Calculated properties

PBEsol predicts that Ga2AlP3 (I-4m2) has a calculated energy gap of 1.54 eV.
B3LYP gives Zr2HfPb3Se9 (P3m1) (under 4 GPa) a calculated energy gap of 1.18 eV.
HSE06 predicts that TaNbO5 (Pm) has a calculated energy gap of 3.15 eV.
PBE0 gives Ti3HfO8 (C222) a calculated energy gap of 4.54 eV.
PBE+D3 gives Rb2Sn2H5Br (P4/mmm) a calculated energy gap of 0.00 eV.
GW (G0W0@PBEsol) predicts that CuH (P63mc) (+1% biaxial strain in the (10-10) plane) has a calculated energy gap of 0.92 eV.
LDA predicts that Rh3MnB2C2 (P-6m2) has a calculated energy gap of 0.00 eV.
HSE06@PBE predicts that InAgAsCl (P3m1) (biaxially strained by -2% in the (0001) plane) has a calculated energy gap of 0.97 eV.
HSE06@PBE gives AlGa5P6 (Cm) a calculated energy gap of 2.32 eV.
PBE0 gives Sn7Si (P3m1) (ε_biax = +1.5% in the (10-10) plane, all other strains zero) (remark: doubtful: the step to a band edge, which was taken from another method's bands, may not hold here) a calculated energy gap of 0.29 eV.
r2SCAN gives CdZn5S6 (P3m1) a calculated energy gap of 2.13 eV.
r2SCAN gives AuAlHf2O6 (Pmm2) (at 5 GPa) a calculated energy gap of 1.09 eV.
Measurements on Si0.5Ge0.5 (alloy, amorphous) find an optical gap of 1.45 eV (film, hydrogenated a-Si,Ge:H, about 50 at.% Ge, glow discharge, Tauc plot). GFN1-xTB (tight binding) gives SiGe (P-3m1) a calculated energy gap of 0.37 eV.
PBE+D4 predicts that Bi2Sb2Se3Te3 (R3m) (biaxially strained by -1% in the (0001) plane) has a calculated energy gap of 0.22 eV.
r2SCAN gives TaHf2AlO8 (I-4) a calculated energy gap of 3.95 eV.
PBE+D3(BJ) gives SnSi2O6 (C222) (biaxially strained by +3% in the (001) plane) a calculated energy gap of 3.34 eV.